Simulation summary

| compound | space group | case | theory | result | experimental value |
|---|---|---|---|---|---|
| BaCdAsF | P4/nmm | (201) surface | r2SCAN+rVV10 | surface energy per unit area 0.82 J/m2 | - |
| Sc$_3$SbTe$_2$ | R-3m | - | HSE06 with spin-orbit coupling | decrease in the HSE06 bandgap on including SOC 0.00 eV | - |
| Ba$_4$PbO$_6$ | R-3c | - | r²SCAN | D$_{calc}$ 6.89 g/cm^3; formation energy with respect to competing phases 1 meV/atom; energy of cohesion 4.96 eV per atom | - |
| ScNiSi | Pnma | (101) surface | r²SCAN | r²SCAN adsorption energy E$_{ads}$ of molecularly adsorbed H$_2$S -0.84 eV | - |
| Mo2NiB2 | Immm | - | GGA-PBEsol | bulk elastic modulus 320 GPa | - |
| strontium zincate | Pnma | - | a search for hops corrected in HSE06 (with a learned potential, which alone relaxed some or all structures) | HSE06-calculated migration energy E$_m$ of H_i along the easiest route 0.436 eV | - |
| CrB-type NbB | Cmcm | - | r²SCAN | D$_{calc}$ 7.54 g/cm^3; energy of cohesion 7.16 eV per atom; DOS at the Fermi level 0.233 per eV per atom | density = 7.5 g/cm³ |
| Hf$_4$Rh$_5$Ir | Cmmm | - | r²SCAN | mean atomic volume 16.6 Å³/atom | - |
| CuCd$_2$GaSe$_2$S$_2$ | Cm | - | r2SCAN+rVV10 | net magnetization 0.00 μ_B/atom | - |
| Hg$_2$GeSiP$_4$ | I-4 | - | HSE | theoretical minimum direct energy gap 1.43 eV; theoretical band gap with SOC 1.42 eV | - |
| As$_2$Te$_2$Se | R-3m | - | r2SCAN+D4 | energy of exfoliation 17.5 meV Å⁻²; exfoliation energy excluding the vdW contribution 5.78 meV Å⁻² | - |
| β-zinc pyrovanadate | - | (110) surface | r²SCAN | surface energy per unit area 0.48 J/m2 | - |
| Zr$_8$C$_2$O | C2/m | - | r²SCAN | net magnetization 0.00 μ_B/atom | - |
| Ba$_3$Mo$_2$O$_9$ | Cm | - | HSE | E$_{form}$ -2.56 eV per atom | - |
| Ga4GeSb2Te | I-42m | - | r2SCAN+rVV10 | theoretical minimum direct energy gap 0.56 eV | - |
| Cd2SiS4 | I-42m | (100) surface | r²SCAN | surface energy per unit area 0.39 J/m2 | - |